Simulation summary

Task: estimate the a mean-field microkinetic model on optB88-vdW//rev-vdW-DF2 (worse than guessing on published processes) result for Ir thermal ALD on Ir(111) with Ir(acac)(CO)2 as the precursor and SiH(CH3)3 as the co-reactant (doses: 10 Pa for 2 s then 100 Pa for 10 s, with 5 s purges, acac: acetylacetonate) (remark: this model missed its lab check; the model has no sink for the precursor's carbon, so any that stays limits growth; unlimited, CVD-like growth from an endless supply of gas, with solid C favoured).
Answer: net Ir atom uptake per ALD cycle at 400 °C 8.2 atoms/nm²